DFT results

According to GGA-PBEsol, Mn at the Σ11 (113)[1-10] symmetric tilt grain boundary in fcc Cu (1.18 solute atoms per nm²) (remark: the same calculation in r2SCAN missed its lab check) has a segregation energy at the most favorable segregation site, referenced to the lowest-energy bulk Cu site (negative means segregation is favorable) of -0.07 eV.